First-principles data

[r²SCAN+rVV10 with HSE06 band edges] film of Pd (111) on LaAlO3 (11−20): electron barrier = 2.26 eV
[r²SCAN+rVV10 with HSE06 band edges] C-type Lu2O3 (110)/cubic CdSe (110): valence offset (film less substrate) = -1.33 eV, conduction offset (film less substrate) = 3.00 eV
[r²SCAN+rVV10 with HSE06 band edges] rhombohedral BaGeF6 (10-10)/cubic Bi4Si3O12 (100): valence offset (film less substrate) = -2.78 eV, conduction offset (film less substrate) = 0.936 eV
[r²SCAN+rVV10 with HSE06 band edges] orthorhombic BaCu2S2 (100)/TiO2 (101) (I4_1/amd): valence offset (film less substrate) = 3.11 eV, conduction offset (film less substrate) = 1.55 eV
[r²SCAN+rVV10 with HSE06 band edges] rhombohedral SmSI (0001)/cubic GaAs (110) (remark: 4f levels left out): valence offset (film less substrate) = -1.62 eV, conduction offset (film less substrate) = 0.249 eV
[r²SCAN+rVV10] tetragonal Sn (110)/NaCl-type HgPo (110): work of separation = 1.07 J/m², shortest distance across = 2.80 Å, contact potential = -0.281 eV
[r²SCAN+rVV10] hexagonal Mg (0001)/rhombohedral RbTbSe2 (0001): shortest distance across = 3.92 Å, interface dipole = 2.01 eV
[r²SCAN+rVV10 with HSE06 band edges] cubic BaSnO3 (100)/monoclinic Ga2O3 (100): valence offset (film less substrate) = 0.442 eV, conduction offset (film less substrate) = -1.14 eV
[r²SCAN+rVV10] trigonal PtS2 (0001)/tetragonal Cu2CdSiTe4 (001): work of separation = 0.410 J/m², shortest distance across = 2.22 Å, interface dipole = 0.440 eV
[r²SCAN+rVV10] Ni(111) on Y2SiO5(−111) (X2 oxyorthosilicate structure): spacing = 1.75 Å
[r²SCAN+rVV10] WTeS on GeS: binding energy = 18.6 meV/Å², spacing = 3.23 Å, interface dipole = 0.0347 eV
[r²SCAN+rVV10 with HSE06 band edges] trigonal Ta2C (0001) contact on monoclinic AlNbO4 (001) (remark: this method failed a lab check: a barrier's change between two metals on one substrate): electron barrier = 0.741 eV, hole barrier = 4.37 eV
[r²SCAN+rVV10 with HSE06 band edges] orthorhombic Bi2TeO6 (010)/cubic MgS (100): valence offset (film less substrate) = -0.921 eV, conduction offset (film less substrate) = -1.79 eV
[r²SCAN+rVV10] chalcopyrite CaGeN2 (100)/trigonal SiO2 (10-10): shortest distance across = 1.68 Å
[r²SCAN+rVV10 with HSE06 band edges] hexagonal YSF (0001)/cubic InP (111)B: valence offset (film less substrate) = -1.90 eV, conduction offset (film less substrate) = 0.250 eV
[r²SCAN+rVV10 with HSE06 band edges] hexagonal WC (10-10) contact on tetragonal AlInAs2 (001) [zincblende (100)], lattice match 3 (remark: this method failed a lab check: a barrier's change between two metals on one substrate): electron barrier = 1.31 eV, hole barrier = 0.0888 eV
[r²SCAN+rVV10] film of Au (111) on Sc2Si2O7 (111) (remark: this method failed a lab check: a work of adhesion's change between two substrates): work of separation = 0.590 J/m², work of adhesion (at most twice the metal's surface energy) = 0.595 J/m², contact angle = 121 degrees
[r²SCAN+rVV10] tetragonal NbPd3 (112)/hexagonal Mg (10-11), lattice match 3: work of separation = 2.84 J/m², shortest distance across = 2.57 Å, contact potential = 1.00 eV
[r²SCAN+rVV10] rhombohedral CdCl2 (0001)/cubic Si (111): shortest distance across = 3.68 Å
[r²SCAN+rVV10] Im-3m Na(110) on Fm-3m Ir(111), fit 3: work of separation = 1.87 J/m², shortest distance across = 2.78 Å, contact potential = -2.75 eV
[r²SCAN+rVV10] α-Ti3AlC2 (0001)/cubic ScS (100): work of separation = 2.52 J/m², shortest distance across = 2.55 Å, contact potential = 2.07 eV
[r²SCAN+rVV10] P63mc InN(11-20) on Fm-3m CsF(100): work of separation = 0.860 J/m², shortest distance across = 2.32 Å, interface dipole = 3.18 eV
[r²SCAN+rVV10] cubic CaTe (100)/rhombohedral Sb2Te3 (0001): work of separation = 0.290 J/m², shortest distance across = 3.53 Å, interface dipole = -0.0417 eV
[r²SCAN+rVV10 with HSE06 band edges] orthorhombic Hf3AlN (001) contact on orthorhombic AlGaN2 (100) [wurtzite (11-20)] (remark: this method failed a lab check: a barrier's change between two metals on one substrate): electron barrier = 1.30 eV, hole barrier = 3.09 eV